At the WC level, SrLa2SnO6 (space group R-3) shows a hole conductivity effective mass (directional harmonic mean) of 1.229 m_0, a Hill shear modulus of 47.97 GPa, a Hill Young's modulus EH of 123.3 GPa, a C11 of 210.7 GPa and a C12 of 94.12 GPa. According to PBEsol, trigonal Ga2Al4AsSb5 (space group P3m1, no. 156) (remark: doubtful: the gap is so narrow that the bands may be inverted) has a hole conductivity effective mass (directional harmonic mean) of 0.091 m_0. At the rVV10 level, monoclinic Ag2LaSbTe3S (space group Pm, no. 6) (in the Na2LaSbTe3S lattice) (remark: doubtful: the gap is so narrow that the bands may be inverted) shows a hole conductivity effective mass (directional harmonic mean) of 0.284 m_0. At the r2SCAN level, monoclinic Cd3BiCl3 (space group Pm, no. 6) (remark: doubtful: the cells may differ in a second way, such as a distortion that only some of them made, so their differences needn't come from the stated change) shows a hole conductivity effective mass (directional harmonic mean) of 0.245 m_0, a Hill shear modulus of 5.91 GPa and a Hill Young's modulus EH of 15.48 GPa. At the r2SCAN level, tetragonal ordered W0.75Mo0.25O3 (space group I4mm, no. 107) (+2% biaxial (110) strain at constant perpendicular cell length) (remark: doubtful) shows a hole conductivity effective mass (directional harmonic mean) of 1.637 m_0. At the LAK level, tetragonal K2CaBr4 (space group I4/mmm, no. 139) (in the Rb2CaBr4 lattice) shows a hole conductivity effective mass (directional harmonic mean) of 2.013 m_0. At the BLYP+D3(BJ) level, orthorhombic BaP2O4H4 (space group Ccce, no. 68) (+1% [001] uniaxial strain, lateral dimensions fixed) (remark: doubtful: it relaxed to a cell whose proportions differ from the given one's by over 8%) shows a hole conductivity effective mass (directional harmonic mean) of 1.377 m_0, an E_strained − E_unstrained of 0.440 meV/atom and a uniaxial stress σ (positive in tension) of 0.777 GPa. At the GLLB-SC level, hexagonal ZrSiC2 (space group P6_3mc, no. 186) shows a hole conductivity effective mass (directional harmonic mean) of 0.930 m_0. At the r2SCAN level, orthorhombic ordered ScTa0.5Nb0.5O4 (space group Pnc2, no. 30) (-1.2% (001) biaxial strain) (remark: doubtful) shows a hole conductivity effective mass (directional harmonic mean) of 0.948 m_0. At the mBJ level, rhombohedral InN (space group R3m, no. 160) shows a hole conductivity effective mass (directional harmonic mean) of 0.229 m_0. At the LMBJ level, orthorhombic BaSrZnP2 (space group Cmc2_1, no. 36) shows a hole conductivity effective mass (directional harmonic mean) of 0.444 m_0. At the PBEsol level, RbNaZnSe2 (space group C2/c) shows a hole conductivity effective mass (directional harmonic mean) of 0.670 m_0. According to r2SCAN, vacancy-ordered double perovskite Rb2SeBr6 (space group Fm-3m) (at 2 GPa) (remark: doubtful) has a hole conductivity effective mass (directional harmonic mean) of 0.952 m_0. At the AM05 level, monoclinic Pb2CdS2Se (space group C2/m, no. 12) shows a hole conductivity effective mass (directional harmonic mean) of 0.225 m_0. According to rVV10, rhombohedral GeBi2Te4 (space group R-3m, no. 166) has a hole conductivity effective mass (directional harmonic mean) of 0.106 m_0. According to r2SCAN, monoclinic Ba2Pd2TeSeO12 (space group C2, no. 5) has a hole conductivity effective mass (directional harmonic mean) of 3.044 m_0.